r2SCAN on r2SCAN+rVV10 geometries predicts that a Cl atom (in Cl3Si; bonded to Si) of reacted SiCl4 (split into Cl3Si (on O and Ti) and Cl (on Ti)) on clean (101)-oriented anatase-type TiO2 surface (surface concentration Γ = 0.86 nm⁻²) (remark: other products may be lower) has an initial-state Bader charge of Cl (no core hole) of -0.71 e, a final-state partial charge on Cl from Bader analysis, including the charge of the core hole of 0.05 e and a core-hole-induced increase in the adsorbate's Bader electron count (overestimates CT) of 0.21. r2SCAN gives interstitial Ag in amorphous In2O3 (+1 charge state, average over supercells) (remark: not checked against measurements; a learned potential made the glass; a lower path may be missing) a barrier to diffuse 10 Å from its lowest-energy site of 1.76 eV. r2SCAN predicts that cobalt on the silicon site in ZrSi2 [Cmcm, no. 63] (lowest-energy inequivalent site, rich limits bounded by the elemental phases or spontaneous vacancy formation, competing compounds not considered) (remark: not checked against measurements) has a solution energy of Co under Zr-rich conditions, relative to bulk Co of -0.13 eV and a solution energy of Co under Si-rich conditions, relative to bulk Co of 0.66 eV. r2SCAN+rVV10 gives a C atom (in C2H6AlO; bonded to 3 H and C) of the adsorbed product of the step O-AlEt2* + H2O → O-AlEt(OH)* + C2H6 (earlier: AlEt3 monomer binds at O-H and loses Et as C2H6) on hydroxylated hexagonal La2O3(0001) (10.0 OH/nm²) (surface concentration Γ = 0.83 nm⁻²) (remark: one of several forms of this termination; the surface is metastable, as it has a lower form; the product may have lower forms) a carbon–hydrogen bond length of 1.10 Å, a bonded C–C distance of 1.54 Å and a perpendicular height above the outermost heavy atom of the adsorbate-free substrate of 2.3 Å.